DFT results

r2SCAN meta-GGA predicts that the 9 non-hydroxyl O atoms (those within 4 Å of the defect) at interstitial H (charge -1; as a hydroxyl; nearest metals In at 2.5 Å, Ga at 2.7 Å, In at 2.8 Å, In at 2.8 Å and In at 3.1 Å) in amorphous indium gallium oxide with an atomic In:Ga ratio of 3:1 (remark: not checked against measurements; a learned potential made the glass; metals trap two of the electrons, and in HSE06 such forms are almost never as stable as charge +1; without the cell's charged background, about 0.2 eV higher per unit of positive charge) has an average initial-state O 1s core-level binding energy shift relative to the same atoms in the defect-free structure of -0.01 eV.
r2SCAN meta-GGA gives the 12 non-hydroxyl O atoms (those within 4 Å of the defect) at interstitial H (charge +1; as a hydroxyl; nearest metals Ga at 2.4 Å, Zn at 2.5 Å, Zn at 2.6 Å, Ga at 2.8 Å and Ga at 3.1 Å) in amorphous gallium zinc oxide with an atomic Ga:Zn ratio of 2:1 (remark: not checked against measurements; a learned potential made the glass; without the cell's charged background, about 0.2 eV higher per unit of positive charge) an average initial-state O 1s core-level binding energy shift relative to the same atoms in the defect-free structure of 0.24 eV.
r2SCAN meta-GGA gives the 12 O atoms (those within 4 Å of the defect) at an O vacancy holding one H (charge +1; as H on metal; the missing O was bonded to 2 Ga and 1 Zn; nearest metals Ga at 1.7 Å, Zn at 2.2 Å, Ga at 2.9 Å, Ga at 3.0 Å and Zn at 3.3 Å) in amorphous 1:2:1 indium-gallium-zinc oxide (remark: not checked against measurements; a learned potential made the glass; includes a lasting rearrangement of the glass; without the cell's charged background, about 0.2 eV higher per unit of positive charge) an average initial-state O 1s core-level binding energy shift relative to the same atoms in the defect-free structure of 0.13 eV.
r2SCAN meta-GGA gives the 10 O atoms (those within 4 Å of the defect) at an O vacancy (charge 0; the missing O was bonded to 2 In and 1 Ga; nearest metals In at 1.4 Å, In at 2.3 Å, Ga at 2.4 Å, In at 3.1 Å and Zn at 3.2 Å) in amorphous InGaZnO4 (cooled at 3 K/ps) (remark: not checked against measurements; a learned potential made the glass) an average initial-state O 1s core-level binding energy shift relative to the same atoms in the defect-free structure of 0.05 eV.
r2SCAN meta-GGA predicts that the 13 non-hydroxyl O atoms (those within 4 Å of the defect) at interstitial H (charge -1; as a hydroxyl; nearest metals Ga at 2.5 Å, Ga at 2.6 Å, In at 2.8 Å, Ga at 2.8 Å and Ga at 3.6 Å) in amorphous In-Ga-Zn oxide (In:Ga:Zn = 1:4:1) (remark: not checked against measurements; a learned potential made the glass; metals trap two of the electrons, and in HSE06 such forms are almost never as stable as charge +1; without the cell's charged background, about 0.2 eV higher per unit of positive charge) has an average initial-state O 1s core-level binding energy shift relative to the same atoms in the defect-free structure of -0.13 eV.
r2SCAN meta-GGA gives the 19 O atoms (those within 4 Å of the defect) at an O vacancy holding two H (charge 0; as two H on metals; the missing O was bonded to 3 Ga; nearest metals Ga at 1.9 Å, Ga at 2.3 Å, Ga at 2.4 Å, Ga at 2.9 Å and Ga at 3.0 Å) in amorphous indium gallium oxide with an atomic In:Ga ratio of 1:2 (remark: not checked against measurements; a learned potential made the glass) an average initial-state O 1s core-level binding energy shift relative to the same atoms in the defect-free structure of -0.06 eV.
r2SCAN meta-GGA predicts that the 10 non-hydroxyl O atoms (those within 4 Å of the defect) at interstitial H (charge -1; as a hydroxyl; nearest metals In at 2.6 Å, Ga at 2.6 Å, In at 2.6 Å, In at 2.6 Å and Ga at 2.9 Å) in amorphous 3:2:1 indium-gallium-zinc oxide (remark: not checked against measurements; a learned potential made the glass; it may ionize in a larger cell; metals trap two of the electrons, and in HSE06 such forms are almost never as stable as charge +1; without the cell's charged background, about 0.2 eV higher per unit of positive charge) has an average initial-state O 1s core-level binding energy shift relative to the same atoms in the defect-free structure of -0.12 eV.
r2SCAN meta-GGA gives the 11 non-hydroxyl O atoms (those within 4 Å of the defect) at interstitial H (charge -1; as a hydroxyl; nearest metals Zn at 2.3 Å, Zn at 2.6 Å, In at 2.7 Å, In at 2.7 Å and In at 3.0 Å) in amorphous indium zinc oxide with an atomic In:Zn ratio of 5:1 (remark: not checked against measurements; a learned potential made the glass; it may ionize in a larger cell; metals trap two of the electrons, and in HSE06 such forms are almost never as stable as charge +1; includes a lasting rearrangement of the glass; without the cell's charged background, about 0.2 eV higher per unit of positive charge) an average initial-state O 1s core-level binding energy shift relative to the same atoms in the defect-free structure of 0.10 eV.
r2SCAN meta-GGA gives the 14 O atoms (those within 4 Å of the defect) at an O vacancy holding one H (charge +1; as H on metal; the missing O was bonded to 3 Ga; nearest metals Ga at 1.7 Å, Ga at 2.1 Å, Ga at 2.2 Å, Ga at 3.4 Å and Ga at 3.6 Å) in amorphous indium gallium oxide with an atomic In:Ga ratio of 1:5 (remark: not checked against measurements; a learned potential made the glass; the structure isn't a minimum in HSE06; without the cell's charged background, about 0.2 eV higher per unit of positive charge) an average initial-state O 1s core-level binding energy shift relative to the same atoms in the defect-free structure of 0.26 eV.
r2SCAN meta-GGA predicts that the 11 non-hydroxyl O atoms (those within 4 Å of the defect) at interstitial H (charge +1; as a hydroxyl; nearest metals Zn at 2.4 Å, Zn at 2.5 Å, Zn at 2.6 Å, Zn at 3.2 Å and Zn at 3.2 Å) in amorphous gallium zinc oxide with an atomic Ga:Zn ratio of 1:2 (remark: not checked against measurements; a learned potential made the glass; without the cell's charged background, about 0.2 eV higher per unit of positive charge) has an average initial-state O 1s core-level binding energy shift relative to the same atoms in the defect-free structure of 0.02 eV.
r2SCAN meta-GGA gives the 14 O atoms (those within 4 Å of the defect) at an O vacancy holding two H (charge 0; as two H on metals; the missing O was bonded to 2 In and 2 Zn; nearest metals Zn at 2.0 Å, In at 2.1 Å, Zn at 2.5 Å, In at 2.7 Å and In at 3.4 Å) in amorphous indium zinc oxide with an atomic In:Zn ratio of 1:1 (remark: not checked against measurements; a learned potential made the glass; the structure isn't a minimum in HSE06) an average initial-state O 1s core-level binding energy shift relative to the same atoms in the defect-free structure of -0.12 eV.
r2SCAN meta-GGA predicts that the 14 non-hydroxyl O atoms (those within 4 Å of the defect) at interstitial H (charge +1; as a hydroxyl; nearest metals Ga at 2.4 Å, Zn at 2.5 Å, Ga at 3.0 Å, Ga at 3.1 Å and Ga at 3.2 Å) in amorphous gallium zinc oxide with an atomic Ga:Zn ratio of 5:1 (remark: not checked against measurements; a learned potential made the glass; without the cell's charged background, about 0.2 eV higher per unit of positive charge) has an average initial-state O 1s core-level binding energy shift relative to the same atoms in the defect-free structure of 0.24 eV.
r2SCAN meta-GGA predicts that the 15 O atoms (those within 4 Å of the defect) at an O vacancy with one H 2.6 Å away (charge +1; as H on metal; the missing O was bonded to 1 In and 3 Zn; the metals nearest to the vacant site are Zn at 2.4 Å, Zn at 2.6 Å, Zn at 2.7 Å, In at 2.9 Å and Zn at 3.1 Å) in amorphous indium zinc oxide with an atomic In:Zn ratio of 1:5 (remark: not checked against measurements; a learned potential made the glass; includes a lasting rearrangement of the glass; without the cell's charged background, about 0.2 eV higher per unit of positive charge) has an average initial-state O 1s core-level binding energy shift relative to the same atoms in the defect-free structure of 0.24 eV.
r2SCAN meta-GGA predicts that the 18 non-hydroxyl O atoms (those within 4 Å of the defect) at an O vacancy holding two H (charge +2; as one H on metal and a hydroxyl; the missing O was bonded to 1 Ga and 2 Zn; nearest metals Ga at 1.9 Å, Zn at 2.0 Å, Zn at 2.5 Å, Ga at 3.3 Å and Zn at 3.4 Å) in amorphous In-Ga-Zn oxide (In:Ga:Zn = 1:1:2) (remark: not checked against measurements; a learned potential made the glass; without the cell's charged background, about 0.2 eV higher per unit of positive charge) has an average initial-state O 1s core-level binding energy shift relative to the same atoms in the defect-free structure of 0.29 eV.
r2SCAN meta-GGA gives the 12 O atoms (those within 4 Å of the defect) at an O vacancy holding one H (charge +1; as H on metal; the missing O was bonded to 1 In and 2 Ga; nearest metals Ga at 1.8 Å, In at 2.2 Å, Ga at 2.5 Å, Ga at 3.4 Å and Ga at 3.8 Å) in amorphous 2:3:1 indium-gallium-zinc oxide (remark: not checked against measurements; a learned potential made the glass; without the cell's charged background, about 0.2 eV higher per unit of positive charge) an average initial-state O 1s core-level binding energy shift relative to the same atoms in the defect-free structure of -0.09 eV.
r2SCAN meta-GGA gives the 10 O atoms (those within 4 Å of the defect) at an O vacancy (charge 0; the missing O was bonded to 1 In and 2 Zn; nearest metals In at 1.3 Å, Zn at 1.7 Å, Zn at 2.7 Å, Zn at 2.8 Å and Zn at 3.2 Å) in amorphous In-Ga-Zn oxide (In:Ga:Zn = 5:1:6) (remark: not checked against measurements; a learned potential made the glass; includes a lasting rearrangement of the glass) an average initial-state O 1s core-level binding energy shift relative to the same atoms in the defect-free structure of 0.03 eV.
r2SCAN meta-GGA gives the 10 O atoms (those within 4 Å of the defect) at an O vacancy holding one H (charge +1; as H on metal; the missing O was bonded to 1 Ga and 3 Zn; nearest metals Zn at 1.7 Å, Zn at 2.1 Å, Zn at 2.2 Å, Ga at 3.0 Å and Zn at 3.4 Å) in amorphous gallium zinc oxide with an atomic Ga:Zn ratio of 1:5 (remark: not checked against measurements; a learned potential made the glass; without the cell's charged background, about 0.2 eV higher per unit of positive charge) an average initial-state O 1s core-level binding energy shift relative to the same atoms in the defect-free structure of 0.02 eV.